Calculated properties

Au3KS2 [C2/m] by HSE06@PBE -> calculated Eg^dir 2.213 eV
Al2GaP2As [Cm] by GGA-PBEsol -> a 17.00 Å, unit cell dimension b 3.914 Å, c-axis lattice parameter 7.830 Å, crystal density 3.413 g cm⁻³, average nearest-neighbour interatomic distance 2.376 Å, interaxial angle β in the conventional cell 103.3 deg
anatase TiO2 [I41/amd] by r²SCAN0 -> calculated Eg^dir 5.154 eV [experiment: smallest direct gap 3.5 eV (anatase)]
CdSrLi2Sb2 [Pmc21] by GGA-PBEsol -> B0 31 GPa